First-principles data

| Compound | Space group | Case | Method | Result |
|---|---|---|---|---|
| GaAgMg2Te4 | I-42m | [001] axis strained uniaxially by +4.5% | HSE06 | lowest zone-centre optic mode frequency (negative when imaginary) 43.35 cm⁻¹ |
| PdRb2H6 | Fm-3m | - | PBEsol | lowest zone-centre optic mode frequency (negative when imaginary) 74.81 cm⁻¹; orientationally averaged electronic relative permittivity ε_r,∞ 2.849; n_∞ (orientational average) 1.688; n_e − n_o 0.000 |
| Sc2ZrIn | P4/mmm | -1% biaxial strain in the (001) plane | LDA | lowest zone-centre optic mode frequency (negative when imaginary) 106.5 cm⁻¹ |
| Pb2ZnS3 | Immm | - | PBEsol | lowest zone-centre optic mode frequency (negative when imaginary) -126.8 cm⁻¹ |
| Ag2CsCl3 | Immm | - | GAM | lowest zone-centre optic mode frequency (negative when imaginary) 24.14 cm⁻¹; orientationally averaged electronic relative permittivity ε_r,∞ 3.127; n_∞ (orientational average) 1.768 |
| MgYNi4 | F-43m | - | PET-OMat-S (machine-learned potential) | lowest zone-centre optic mode frequency (negative when imaginary) 138.9 cm⁻¹ |
| MoAl | P4/mmm | - | r²SCAN | lowest zone-centre optic mode frequency (negative when imaginary) 205.0 cm⁻¹ |
| Zn4Cd2Se4STe | P1 | using the Mg2Zn4Se4STe cell parameters | PBEsol | lowest zone-centre optic mode frequency (negative when imaginary) 40.66 cm⁻¹ |